{"formula": "elimination of one N(CH₃)₂ ligand from surface-bound Al(N(CH₃)₂)2(ethylcyclopentadienyl), leaving Al(N(CH₃)₂)(ethylcyclopentadienyl)* and N(CH₃)₂* on the Al-terminated (100) face of NiAl", "xc": "rev-vdW-DF2", "aluminum-nitrogen distance in the activated complex (bond being broken) [Å]": 2.99, "rigid-slab imaginary frequency at the first-order saddle point, given as a positive number [cm^-1]": 173, "Q_ads^TS (Bader, net) [e]": -3.04, "zero-point energy contribution to the forward activation barrier [eV]": -0.06}
{"formula": "reaction AlH2(dmap)* → AlH2* + dmap* on Al/Cu-terminated θ-CuAl2(101)", "case": "dmap: 1-dimethylamino-2-propoxide", "xc": "rev-vdW-DF2", "remark": "the barrier may be far too high, as the path may not begin at the reactant's lowest pose; DFT didn't follow the whole path", "aluminum-nitrogen distance in the activated complex (bond being broken) [Å]": 3.30, "rigid-slab imaginary frequency at the first-order saddle point, given as a positive number [cm^-1]": 23, "Q_ads^TS (Bader, net) [e]": -0.64, "zero-point energy contribution to the forward activation barrier [eV]": -0.02}
{"formula": "reaction Al(N(CH₃)₂)(CH₃)₂* → Al(CH₃)₂* + N(CH₃)₂* on Al-terminated D023-ZrAl₃(110)", "xc": "rev-vdW-DF2", "aluminum-nitrogen distance in the activated complex (bond being broken) [Å]": 3.17, "rigid-slab imaginary frequency at the first-order saddle point, given as a positive number [cm^-1]": 138, "Q_ads^TS (Bader, net) [e]": -1.32, "zero-point energy contribution to the forward activation barrier [eV]": -0.06}